Calculated properties

Formula & Symmetry & Functional & Volume [Å^3/atom] \\
\hline
CSi$_5$ & Amm2, #38 & PBE & 17 \\